Calculated properties

Crystal, Symmetry, Case, Functional, Calculated E_gap [eV]
ZrCu2In, Fm-3m, at 2 GPa, PBEsol, 0.00